DFT results

[DFT-r2SCAN] Ba4Bi3SiO12 (R-3), wavelength: 555, thickness: 200: contrast of the reflectance between polarisations at 555 nm = 12 points
[r2SCAN+rVV10] rhombohedral Ba2PbBiO6 (R-3): contrast of the reflectance between polarisations at 555 nm = 0 points
[DFT-r2SCAN] triclinic K2GeH2 (P-1): contrast of the reflectance between polarisations at 555 nm = 10 points
[DFT-r2SCAN] Cu7S3Cl4 (P3m1): contrast of the reflectance between polarisations at 555 nm = 3 points